DFT results

MeCpH adsorbed on Sc/Si-terminated ScSi(010) (axes c < a < b), MeCpH: 1-methylcyclopentadiene
functional: rev-vdW-DF2
smallest bond length between C of the adsorbate and Sc of the surface: 2.40 Å
length of the longest C-C bond within the adsorbed species: 1.53 Å